formula & symmetry & system & functional & result \\
\hline
CN3Ti3V(11-20) slab & R3m & 7.4 Å slab & r2SCAN & E_vac − E_F 3.27 eV \\
As2In5N2P & Cm & neutral V_As (site 1 of 2), 30 atoms per supercell & r2SCAN & density of states within about 0.4 eV of the Fermi energy 0.136 states/eV per atom \\
BrI3Mg2 & Pm & two-dimensional (2D) nanosheet, 1-layer slab & TASK & valence band maximum below the vacuum level 6.80 eV \\
H5KRb4(11-20) slab & R-3m & 6.2 Å slab & HISS & electron affinity (EA) 0.77 eV \\
BaLa4Mg & P4/mmm & - & r2SCAN & density of states within about 0.4 eV of the Fermi energy 1.328 states/eV per atom \\
As2BaO8Ti & P-3 & - & HSE12s & calculated band gap 4.90 eV \\
fluorite-type radium fluoride(311) slab & - & 9.5 Å slab & mBEEF & electron affinity (EA) 1.29 eV \\
Sr14CaMg & P4/mmm & neutral Sr vacancy (site 4 of 5), 32-atom cell & r2SCAN+SOC & density of states within about 0.4 eV of the Fermi energy 1.230 states/eV per atom \\